rhombohedral LiTi$_{2}$Te$_{4}$(10$\bar{1}$7) surface (space group R$\bar{3}$m)
functional: r2SCAN+rVV10
E$_{surf}$: 0.5 J m-2

cubic Sc$_{3}$ZrIr$_{4}$BiSb$_{3}$(221) surface (space group P$\bar{4}$3m)
functional: r²SCAN
E$_{surf}$: 1.4 J m-2

tetragonal Fe$_{3}$Co$_{4}$(110) surface (space group I4/mmm)
functional: r²SCAN
E$_{surf}$: 2.7 J m-2

tetragonal Cs$_{9}$TaAs$_{8}$I$_{6}$(110) surface (space group P4)
functional: r2SCAN+rVV10
E$_{surf}$: 0.2 J m-2